Calculated properties

Rb2KAmCl6 (space group R-3m) was studied in r²SCAN+rVV10, where its Bader volume averaged over Rb sites equals 30.5 Å³, its Bader volume averaged over K sites equals 20.5 Å³, its Bader volume averaged over Am sites equals 19.3 Å³ and its Bader volume averaged over Cl sites equals 36.1 Å³.
Within r²SCAN+rVV10, Cs3PuSb2Te6 (space group C2/m) is found to have a Bader volume averaged over Cs sites of 40.6 Å³, a Bader volume averaged over Pu sites of 24.0 Å³, a Bader volume averaged over Sb sites of 25.7 Å³ and a Bader volume averaged over Te sites of 46.5 Å³.
Ca3Rh3Si2 (space group Pnma) was studied in DFT (r2SCAN), where its Bader volume averaged over Ca sites equals 13.9 Å³, its Bader volume averaged over Rh sites equals 27.6 Å³ and its Bader volume averaged over Si sites equals 16.9 Å³.
Within DFT (r2SCAN), CuMnIn4S8 (space group R3m) is found to have a Bader volume averaged over Cu sites of 15.1 Å³, a Bader volume averaged over Mn sites of 10.8 Å³, a Bader volume averaged over In sites of 15.9 Å³ and a Bader volume averaged over S sites of 26.2 Å³.
Within DFT (r2SCAN), Ti2RuPt5 (space group Pbam) is found to have a Bader volume averaged over Ti sites of 8.8 Å³, a Bader volume averaged over Ru sites of 14.8 Å³ and a Bader volume averaged over Pt sites of 17.2 Å³.
CsPuSnSe3 (space group P21/m) was studied in r²SCAN+rVV10, where its Bader volume averaged over Cs sites equals 39.2 Å³, its Bader volume averaged over Pu sites equals 21.6 Å³, its Bader volume averaged over Sn sites equals 25.7 Å³ and its Bader volume averaged over Se sites equals 38.9 Å³.
Within DFT (r2SCAN), Ba2TmCu3O7 (TmBCO) (space group Pmmm) is found to have a Bader volume averaged over Ba sites of 21.7 Å³, a Bader volume averaged over Tm sites of 11.7 Å³, a Bader volume averaged over Cu sites of 10.3 Å³ and a Bader volume averaged over O sites of 12.0 Å³.
Within r²SCAN+rVV10, C16H11MnN4O3 (space group P-1) is found to have a Bader volume averaged over Mn sites of 9.2 Å³, a Bader volume averaged over C sites of 10.0 Å³, a Bader volume averaged over O sites of 18.9 Å³, a Bader volume averaged over N sites of 13.9 Å³ and a Bader volume averaged over H sites of 5.7 Å³.
Na2BeTe2 (space group Ibam) was studied in r²SCAN+rVV10, where its Bader volume averaged over Na sites equals 10.2 Å³, its Bader volume averaged over Be sites equals 3.2 Å³ and its Bader volume averaged over Te sites equals 53.2 Å³.
SrCa2Sb2 (space group P-3m1) was studied in r²SCAN+rVV10, where its Bader volume averaged over Sr sites equals 22.2 Å³, its Bader volume averaged over Ca sites equals 16.8 Å³ and its Bader volume averaged over Sb sites equals 62.0 Å³.
K3LaP2S8 (space group P2_1/c) was studied in r²SCAN+rVV10, where its Bader volume averaged over K sites equals 21.8 Å³, its Bader volume averaged over La sites equals 20.6 Å³, its Bader volume averaged over P sites equals 9.8 Å³ and its Bader volume averaged over S sites equals 32.1 Å³.
Within r²SCAN+rVV10, Ba2SiSe2S2 (space group P2_1/m) is found to have a Bader volume averaged over Ba sites of 27.3 Å³, a Bader volume averaged over Si sites of 6.5 Å³, a Bader volume averaged over Se sites of 34.1 Å³ and a Bader volume averaged over S sites of 33.5 Å³.
Within DFT (r2SCAN), Ti2CoIr9 (space group P4/mmm) is found to have a Bader volume averaged over Ti sites of 8.2 Å³, a Bader volume averaged over Co sites of 9.3 Å³ and a Bader volume averaged over Ir sites of 15.9 Å³.
TiCo4In (space group F-43m) was studied in DFT (r2SCAN), where its Bader volume averaged over Ti sites equals 10.5 Å³, its Bader volume averaged over Co sites equals 12.9 Å³ and its Bader volume averaged over In sites equals 16.8 Å³.
Within r²SCAN+rVV10, C10H10F2O6 (space group P-1) is found to have a Bader volume averaged over C sites of 7.3 Å³, a Bader volume averaged over H sites of 5.7 Å³, a Bader volume averaged over O sites of 15.1 Å³ and a Bader volume averaged over F sites of 14.2 Å³.
Within DFT (r2SCAN), La3Al2Ge2 (space group Immm) is found to have a Bader volume averaged over La sites of 26.1 Å³, a Bader volume averaged over Al sites of 18.7 Å³ and a Bader volume averaged over Ge sites of 34.0 Å³.
CaV2O5 (space group Cmcm) was studied in r²SCAN+U, where its Bader volume averaged over Ca sites equals 12.7 Å³, its Bader volume averaged over V sites equals 8.2 Å³ and its Bader volume averaged over O sites equals 16.8 Å³.
Within DFT (r2SCAN), La2Rh4GeSb3 (space group P-4m2) is found to have a Bader volume averaged over La sites of 22.0 Å³, a Bader volume averaged over Rh sites of 20.7 Å³, a Bader volume averaged over Ge sites of 17.5 Å³ and a Bader volume averaged over Sb sites of 22.0 Å³.
Within DFT (r2SCAN), CaScInGa (space group P4mm) is found to have a Bader volume averaged over Ca sites of 14.9 Å³, a Bader volume averaged over Sc sites of 13.1 Å³, a Bader volume averaged over In sites of 34.3 Å³ and a Bader volume averaged over Ga sites of 30.2 Å³.
Within DFT (r2SCAN), HfZrAs2S2 (space group Imm2) is found to have a Bader volume averaged over Hf sites of 12.8 Å³, a Bader volume averaged over Zr sites of 13.0 Å³, a Bader volume averaged over As sites of 22.6 Å³ and a Bader volume averaged over S sites of 22.0 Å³.
Within DFT (r2SCAN), Rh2NbSi (space group P4/mmm) is found to have a Bader volume averaged over Rh sites of 16.5 Å³, a Bader volume averaged over Nb sites of 14.3 Å³ and a Bader volume averaged over Si sites of 8.8 Å³.
Within DFT (r2SCAN), ZrFeCoGe2 (space group I-4m2) is found to have a Bader volume averaged over Zr sites of 14.8 Å³, a Bader volume averaged over Fe sites of 12.2 Å³, a Bader volume averaged over Co sites of 12.9 Å³ and a Bader volume averaged over Ge sites of 17.8 Å³.
YAgAl2 (space group R-3m) was studied in DFT (r2SCAN), where its Bader volume averaged over Y sites equals 17.0 Å³, its Bader volume averaged over Ag sites equals 25.2 Å³ and its Bader volume averaged over Al sites equals 17.9 Å³.
Within DFT (r2SCAN), YZrW4 (space group F-43m) is found to have a Bader volume averaged over Y sites of 14.1 Å³, a Bader volume averaged over Zr sites of 15.2 Å³ and a Bader volume averaged over W sites of 21.4 Å³.